DFT results

formula, space group, case, functional, ionization potential [eV]
wolframite-type scandium niobate(010) surface, -, "2 O termination above Sc, from the bulk band edges", HSE06, 8.1
monoclinic AgGaSeS(111̄) surface, "Cc, no. 9", "Ag termination above S, from the bulk band edges", r2SCAN, 5.7
triclinic ordered Sb₂Se₂.₂₅S₀.₇₅(012) surface, "P1̄, no. 2", "SeS termination above 4 Sb, from the bulk band edges", r²SCAN+rVV10, 5.4
rhombohedral TiTa₃O₆(101̄1) surface, "R3̄, no. 148", "O termination above O and Ta, from the bulk band edges", r²SCAN+U, 4.5
orthorhombic Y₃ScO₆(110) surface, "Cmc2₁, no. 36", "O termination above YO, from the bulk band edges", r2SCAN, 5.4
CuNbO3F, P-1, "(001) surface, ending in O over O and Cu, from the bulk band edges", HSE06, 7.8
tetragonal Ba₃In₂O₆(103) surface, "I4/mmm, no. 139", "Ba termination above 2 O, from the bulk band edges", HSE06, 3.8
swedenborgite (NaBe₄SbO₇), -, "(101̄0) face, a half-occupied layer of O termination above NaBeSbO, from the bulk band edges", r2SCAN, 7.4
monoclinic Ba₅Bi₂O₁₀(001) surface, "Cc, no. 9", "a half-occupied layer of O termination above Ba and 2 O, from the bulk band edges", HSE06, 3.8
tetragonal Ba₂Zn₃As₂O₂(103) surface, "I4/mmm, no. 139", "BaZn termination above As, from the bulk band edges", HSE06, 3.2
tetragonal HgBeTe₂(101) surface, "I4̄2d, no. 122", "a half-occupied layer of Hg termination above Te, from the bulk band edges", HSE06, 5.5
orthorhombic TiWO₄(111) surface, "Cmmm, no. 65", "2 O termination above TiW, from the bulk band edges", HSE06, 4.7
BaGeF6, R-3m, "(10-10) surface, ending in F (out of 3 F) over 2 F (out of 3 F) and BaGe, from the bulk band edges", HSE06, 10.8
PbSn3Te4, Cmmm, "(110) surface, ending in half a plane of PbSn over 2 Te, from the bulk band edges", r²SCAN+rVV10, 3.6
tetragonal Ga₂SiSe(001) surface, "I4̄2d, no. 122", "a half-occupied layer of Ga termination above SiSe, from the bulk band edges", r2SCAN, 5.0
calcite calcium carbonate(0001) surface, "R3̄c, no. 167", "a half-occupied layer of Ca termination above CO₃, from the bulk band edges", HSE06, 6.8